According to PET-OMat-S (machine-learned potential), the point defect Al_Co in NiCoSi2 (space group Pmmm, #47) ((100)-oriented, in-plane biaxial strain of -3.6%, 1 of 8 sites doped) has a substitution energy of 2.25 eV.
At the PBEsol level, an ordered Na0.5Li0.5S(010) slab (space group C2/m, #12) (9.2-Å-thick slab) shows a mean distance to the nearest neighbour of 2.382 Å, a distance between the film's outermost nuclei of 7.066 Å and a shortest distance between two atoms of 2.125 Å.
According to RPBE, the point defect V_Ag^{0} (next to 8 Ag and 4 In) in SnInAg6 (space group P4/mmm, #123) (32-atom supercell) (remark: doubtful) has a density of states within about 0.4 eV of the Fermi level of 0.314 states/eV per atom.
According to LDA, the point defect Zn_Li (next to 6 Li, 4 Sc and 2 Ta) in TaScLi2 (space group Pmm2, #25) (25% Zn doping) has a lattice constant a of 2.691 Å, a lattice constant b of 4.981 Å, a lattice constant c of 5.094 Å, a mean distance from the doped site to its 12 nearest neighbours of 2.854 Å and a change in volume per atom of -4.108 %.
According to r2SCAN, the point defect S_Sn^{0} in SnGeSSe3 (space group P3m1, #156) (24-atom supercell) has a calculated widest gap near the Fermi level of 0.242 eV and a calculated gap between filled and empty levels of 0.242 eV.
According to HSE06, a two-dimensional crystal of ordered Bi2Se1.5Te1.5 (space group P2/m, #10) (number of layers: 1) has an electron affinity of 4.53 eV.
According to r²SCAN+D3(BJ)-ATM+SOC, V3Ta3B4 (space group P2/m, #10) (remark: doubtful: it includes the strain energy of another functional's geometry) has a formation energy of -0.72 eV/atom.
According to PBEsol, Zr6C5N (space group P-31m, #162) has a density of 6.845 g/cm³, a mean distance to the nearest neighbour of 2.313 Å, a lattice constant a of 5.689 Å, a lattice constant c of 5.378 Å, a mean distance from N to its 6 nearest neighbours of 2.304 Å and a mean distance from C to its 6 nearest neighbours of 2.329 Å.
According to HSE06, the (110) surface of anatase TiO2 (space group I41/amd) (6.7 Å film) has an electron affinity of 3.85 eV. When TiO2 (anatase, I41/amd) is measured, the electron affinity is 3.9 eV.
According to PET-OMat-S (machine-learned potential), Ti2PtNiSi2 (space group Pmn21) has a lowest optical phonon at the zone centre (negative if imaginary) of 92.29 cm⁻¹.
At the PBE level, ordered Ga0.8Al0.2Sb (space group R3m, #160) shows a lattice constant a of 4.400 Å, a lattice constant c of 53.80 Å, a density of 5.053 g/cm³, a mean distance to the nearest neighbour of 2.691 Å and a shortest distance between two atoms of 2.688 Å.
At the revPBE level, the point defect Ag_Ga^{0} in chalcopyrite GaAgS2 (space group I-42d, #122) (32-atom supercell) (remark: doubtful: the moment doesn't fit the electron count, so bands are partly filled on this k-mesh) shows a calculated widest gap near the Fermi level of 1.075 eV and a calculated gap between filled and empty levels of 0.000 eV. Experimentally, undoped GaAgS2 (I-42d) has a band gap of 2.73 eV (direct).
According to PBE, a CV2(10-10) slab (space group P-3m1, #164) (12.4-Å-thick slab) has a work function of 3.24 eV.
According to PBEsol, CoNiPd2 (space group P2/m) has a calculated band gap of 0.00 eV.
According to PBE+D3(BJ), a two-dimensional crystal of MoTaS4 (space group Pmmn, #59) (number of layers: 1) has a work function of 5.89 eV.
At the rigid-ion Morse (force field) level, Sn2Zn3MgO8 (space group Pm, #6) (remark: doubtful: the cell and its end members may not have kept one structure) shows an energy of mixing from Mg2SnO4 and Zn2SnO4 in the Pbam structure of 4.576 meV/atom.
According to LAK, NiPt2CoSi4 (space group Pm, #6) has a density of states within about 0.4 eV of the Fermi level of 0.247 states/eV per atom.
At the LDA level, the point defect Pb_Ga in 2H-GaAs (1 of 24 replaced) (remark: doubtful) shows a net spin moment of the cell of 0.221 μB and a largest spin moment on one atom of 0.036 μB.
According to LAK, a R-Nb2O5(110) slab (3.7-Å-thick slab) has an ionization energy of 7.09 eV. In the lab, Nb2O5 (phase not stated) shows an ionisation energy of 7.79 eV.
According to MACE-MPA-0 (machine-learned potential), a neutral B vacancy (site 2 of 2) in FeCoB2 (space group Pmn21) (32-atom cell, from the pure elements) has a formation energy of 1.12 eV.
At the PBE level, a MoW2Si6(001) slab (space group C222, #21) (13.2-Å-thick slab) shows a calculated band gap of 0.00 eV.
According to PBEsol, an α-V2O5(010) slab (5.8-Å-thick slab) has a surface energy of 0.71 J/m2.
According to LDA, the point defect Pb_In (site 3 of 3) in ordered In0.5Al0.5N (space group P3m1, #156) (1 of 9 replaced) (remark: doubtful: it includes the strain energy of another functional's geometry) has a substitution energy of 2.61 eV.
At the LDA level, SnTaS4 (space group P2/m, #10) shows a density of states within about 0.2 eV of the Fermi level of 0.398 states/eV per atom.